DFT results

When an Hf atom inserted into amorphous Ta₄₀W₃₅Si₂₅ (relaxed from the largest voids, mean over sites) is calculated with DFT (r2SCAN) (remark: this method missed its lab check; a learned potential made the glass; some hops don't start from their lowest state; single hops understate the barrier to diffusion), the single-hop diffusion barrier, easiest hop is 1.64 eV and the solution energy at the transition state of the lowest-barrier hop (bulk Hf reference) is 3.27 eV.
When Re on Nb's site at the 1/2⟨111⟩ edge dislocation in Nb (Im-3m) (Burgers vector 1/2⟨111⟩, line along ⟨112⟩, glide plane (110), one defect per 8.0 Å of line) is calculated with RPBE on PBEsol geometries (remark: the same calculation in r2SCAN missed its lab check in other metals; only the best place tried, as it's hardly bound or is repelled), the binding energy to the dislocation (positive = attractive) is -0.06 eV.
When the band of the bend of OH bonded to Hf and Si (one mode per cell) at the reacting site after the step Si-O-H* + HfCl4 → Si-O-HfCl3* + HCl (earlier: SiCl4 binds at O-H and loses Cl as HCl, then H2O replaces the grafted group's Cl with OH, releasing HCl (three times)) on OH-terminated α-cristobalite SiO₂(101) with 4.9 single Si-OH groups per nm² (1.6 nm² cell) is calculated with DFT-PBEsol (remark: such values missed their lab check in r2SCAN+rVV10; the product may have lower forms), the ω_harm is 1024 cm-1.
We ran DFT (r2SCAN) on an In atom (bonded to 6 O at 2.14 to 2.45 Å) in amorphous mixed oxide of indium, gallium and zinc in the atomic proportions 2:3:1 (defect-free, quenched sample 8) (remark: such values missed their lab check, which had only other elements; a learned potential made the glass) and found that its ¹¹⁵In quadrupolar coupling constant C_Q is 210 MHz and its asymmetry parameter of the nuclear quadrupole interaction is 0.66.
When a Sc–C defect pair (Sc(Hf)–C(O)) in monoclinic HfO₂ (charge +3, on the O site with 3 Hf at 2.04 to 2.14 Å) is calculated with DFT (r2SCAN), the atoms-in-molecules (AIM) charge of one oxygen atom 1.5 Å from the defect's center is -1.30 e, the atoms-in-molecules (AIM) charge of one oxygen atom 1.6 Å from the defect's center is -1.29 e, the atoms-in-molecules (AIM) charge of one oxygen atom 2.3 Å from the defect's center is -1.36 e, the atoms-in-molecules (AIM) charge of one oxygen atom 2.7 Å from the defect's center is -1.35 e, the Hf Bader charge (mean of 2 atoms, 3.0 Å from defect centre) is 2.60 e and the partial charge q from Bader analysis of one O atom 3.0 Å away from the defect center, the lower in signed value of 2 types there is -1.33 e.
When a Sn atom (in C3H9O3Sn; bonded to 3 O, and to 2 O of the surface) of the adsorbed product of the step O-H* + Sn(OMe)4 → O-Sn(OMe)3* + MeOH on hydroxylated wurtzite ZnO(0001) (5.6 bridging OH/nm²) (coverage 0.92 per nm²) is calculated with r²SCAN+rVV10 (remark: the slab has an unscreened polarization field; the product may have lower forms), the shortest Sn–O bond is 1.97 Å, the largest bonded Sn–O distance is 2.08 Å, the closest Sn–O contact distance to the surface is 1.95 Å, the longest Sn–O bond length to the surface is 2.09 Å and the vertical position with respect to the top non-H surface atom prior to adsorption is 1.4 Å.
We ran DFT-PBEsol on the band of the bend of SiH bonded to three Si (8 modes per cell) beside the reacting site before the step SiCl4(g) → SiCl3* + Cl* (at two bonded surface atoms (bare Si and bare Si)) on otherwise H-passivated (110) surface of Si (1.3 nm² cell) and found that its harmonic vibrational frequency (intensity-weighted average) is 589 cm-1.
When a C atom (in C8H22N2Si; bonded to 3 H and C; C-C 1.52 Å; one of 5 alike) of reacted SiH2(NHtBu)2 (turned into C8H23N2Si (with H from the slab, on Ru)) on H/Ru(0001) (1 ML, fcc hollow) (coverage 0.63 per nm²) is calculated with r²SCAN on r²SCAN+rVV10 geometries (remark: other products may be lower), the Bader effective charge of carbon in the ground state is 0.03 e and the highest minus lowest initial-state C 1s core-level shift (CLS) among like atoms is 0.54 eV.
When an Al–Al defect pair (Al(Sn)–Al(Sn)) in cassiterite (O₂Sn) (charge -1, spin 1/2, about Cs symmetry, nucleus: Sn with 6 O at 2.06 to 2.09 Å, 4.67 Å from the atom with the most spin) is calculated with r²SCAN on HSE06 geometries (remark: the isotropic part lacks core polarization), the isotropic ¹¹⁹Sn hyperfine coupling constant A_iso is 26.5 MHz and the anisotropic part (A∥ − a)/2 of the ¹¹⁹Sn hyperfine interaction is 0.57 MHz.
We ran r²SCAN on r²SCAN+rVV10 geometries on a Si atom (in H8NSi3; bonded to 3 H and N, and to Cu of the surface) of reacted trisilylamine (split into H8NSi3 (on Cu) and H (on Cu)) on adsorbate-free Cu (100) facet (coverage 0.99 per nm²) (remark: other products may be lower) and found that its Bader effective charge of silicon in the ground state is 2.69 e, its QTAIM charge of Si in the presence of the core hole, including the hole's charge is 1.76 e and its adsorbate Bader electron gain in the core-hole state (overstates charge transfer) is 0.67.
We ran DFT (r2SCAN) on an O vacancy with added H and Cl near the interface of nitrided SiO2 on the polar faces of 4H-SiC (0.9 Å into the amorphous SiO2 from interface 1, the Si face, (0001), of 4H-SiC against nitrided SiO2) (remark: one site in one model; this method missed its lab check) and found that its equilibrium Si-H bond length, charge state 0 is 1.461 Å, its ωe of the Si-H stretch, charge state 0 is 2342 cm-1, its anharmonic Si–H stretching frequency, charge state 0 is 2282 cm-1, its harmonic Si–deuterium stretch wavenumber, q = 0 is 1685 cm-1 and its anharmonic Si-D LVM wavenumber, q = 0 is 1654 cm-1.
When an ordered monolayer of the thiol C11H24S (R-SH → RS* + ½ H2, R = undecyl) on clean (110) facet of RuAl (3.99 molecules per nm², 1 per cell) is calculated with rev-vdW-DF2 (remark: not checked against measurements; r2SCAN+rVV10's magnetism here may be an artefact), the energy of reaction per attached molecule starting from the unfunctionalised substrate and the gas (negative if downhill) is -3.03 eV, the area-normalised energy of reaction between the uncoated substrate and the vapour (negative when exothermic) is -12.1 eV/nm² and the bare-substrate work function is 4.97 eV.
When Si on Ga's site with added H near the interface of Al2SiO5 on GaN(0001) (3.5 Å into the GaN from interface 1, the Ga face, (0001), of GaN against Al2SiO5) is calculated with hybrid DFT (HSE06) (remark: one site in one model; the passivant doesn't stay bonded at the defect; not checked against measurements), the energy released on binding a free H atom, with the defect in charge state +1 both before and after is -0.78 eV, the binding energy with respect to free atomic hydrogen (positive if favorable) for a Fermi level at the GaN valence band edge is 2.75 eV and the binding energy with respect to free atomic hydrogen for a mid-gap Fermi level in GaN (positive means favourable) is 1.15 eV.
When a H–Al defect pair (Hᵢ–Al(Mg)) in MgO (Fm3̄m, no. 225) (charge +1, spin 1/2, about Cs symmetry, nucleus: Mg with 1 H at 1.91 Å and 6 O at 2.08 to 2.18 Å, 1.91 Å from the atom with the most spin) is calculated with hybrid DFT (HSE06) (remark: this charge is never the stable one; the isotropic part lacks core polarization), the A_iso(²⁵Mg) is 3.33 MHz and the b(²⁵Mg) = (A∥ − a)/2 is -0.49 MHz.
When aqueous-phase scission by H₃PO₄ of the Ga–O linkage in the [Ga(OH)₃–OSi(OH)₃]⁻ cluster representing a silicate of gallium (3 further explicit waters, etchant at 1 mol/L, a path on which the metal first binds the new group) is calculated with LC-ωPBE-D3(BJ)/SMD//B3LYP-D4 (remark: this method missed its lab check; includes the metal's uptake of water; the metal may hold too few waters; forms with a further bridge, which can be much lower, were left out), the free energy of intermediate 1 (bond not yet cleaved, new ligand other than water bound to the metal) at 25 °C with respect to the separated reactants is -46.3 kJ/mol and the Gibbs free energy of the product complex relative to the separated reactants at 25 °C is -26.8 kJ/mol.
We ran rev-vdW-DF2 on CF₄* on Pt(111) and found that its longest fluorine-carbon bond length in the adsorbate is 1.34 Å.
We ran PBEsol on HSE06 geometries on a substitutional Mg impurity in diamond-cubic Ge (at the measured lattice, charge -1, spin 1/2, about Cs symmetry) (remark: not fully relaxed; probably depends on the cell's size; sensitive to the k-mesh) and found that its total net spin on germanium atoms is 0.95 electrons and its total net spin on magnesium atoms is 0.05 electrons.
We ran DFT (r2SCAN) on interstitial N in ordered Hf₀.₅Zr₀.₅O₂ (Pc, no. 7) (net spin 0 μB at charge +3 and 1 μB at charge +2, in a metastable form at charge +3) (remark: this method missed its lab check) and found that its (+3/+2) charge transition level above the VBM is 0.42 eV and its (+3/+2) charge transition level below the CBM is 4.05 eV.
We ran rev-vdW-DF2 on the reaction Cu(hfac)(cod)(g) + 1/2 [AlCl3]2(g) + 10 H2(g) → CuAl(s) + cod(g) + CH3CCH(g) + C2H4(g) + 3 HCl(g) + 2 H2O(g) + 6 HF(g) (cod: 1,5-cyclooctadiene, hfac: hexafluoroacetylacetonate) (remark: this method missed its lab check, putting depositions too far uphill) and found that its reaction energy (electronic) is 0.62 eV, its ΔG_rxn (200 °C, each gas at 1 bar) is -1.27 eV, its ΔG_rxn (300 °C, each gas at 1 bar) is -1.89 eV and its ΔG_rxn (400 °C, each gas at 1 bar) is -2.47 eV.
We ran r²SCAN+rVV10 on S adsorbed on clean W(110), coverage 10.6 nm⁻² (0.85 nm² cell) and found that its mean Bader charge per added sulfur atom bonded to 3 W is -0.72 e and its mean S-W bond length for added sulfur bonded to 3 W is 2.392 Å.
When Ge replacing P in zinc-blende InP (net spin 1 μB at charge 0 and 0 μB at charge -1) is calculated with HSE06 + one-dimensional multiphonon theory (remark: other routes probably dominate; such values missed their lab check badly, and real capture can be far faster), the σn (direct multiphonon, 300 K, q = 0) is 8.4e-24 cm², the σn (direct multiphonon, 450 K, q = 0) is 6.4e-22 cm², the electron capture coefficient Cn at 300 K by direct multiphonon capture, initial charge state 0 is 3.5e-16 cm³/s and the thermal activation energy of σn near 300 K, electron capture at q = 0 is 0.31 eV.
When the aqueous cleavage of the Si-H bond of SiH(SiH3)(OH)-H (a cluster model of silicon) by OH⁻ (3 further explicit waters, etchant at 1 mol/L, associative path) is calculated with PBE0-D3(BJ)/SMD//B3LYP-D4 (remark: this method missed its lab check), the Gibbs free energy barrier at 25 °C (largest rise from the reactants or any preceding minimum) is 53.6 kJ/mol and the log10 of the pseudo-first-order Eyring rate constant per bond in s⁻¹ at 25 °C and 1 mol/L etchant is 3.4.
When Ca replacing Al in ordered In₀.₂₅Al₀.₇₅As (P4̄3m, no. 215) (an ordered alloy, in the growth that favours it most, with chemical potentials relative to the elements of -2.56 eV for Ca and -1.21 eV for Al) is calculated with r²SCAN with HSE06 band edges (remark: not converged with the cell's size; not checked against measurements), the formation energy at the VBM for charge state -1 is 2.53 eV and the midgap formation energy is 1.45 eV.
We ran ωB97M-V/SMD//B3LYP-D4 on the aqueous cleavage of the Si-Si bond of SiH-Si at a corner of a ten-atom silicon cage capped with H, as on a (111) face (a cluster model of silicon), by HF₂⁻ with NH₄⁺ (3 further explicit waters, etchant at 1 mol/L, its parts already together, associative path) (remark: this method missed its lab check) and found that its ΔG of the reactant complex vs. separated reactants (25 °C) is 29.8 kJ/mol, its ΔG‡(TS1) relative to separated reactants (Si–F formation + 2 H transfers, 25 °C) is 76.7 kJ/mol, its ΔG for forming the first intermediate, an adduct, from the separate reactants at 25 °C is 68.6 kJ/mol, its free energy of intermediate 2, with the bond cleaved and a new group on the centre, relative to the isolated reactants at 25 °C is 104.2 kJ/mol, its Gibbs energy ΔG of transition state 3 (involving 2 hydrogen transfers) at 25 °C referenced to the reactants at infinite separation is 112.6 kJ/mol and its Gibbs free energy of the product complex relative to the separated reactants at 25 °C is -41.6 kJ/mol.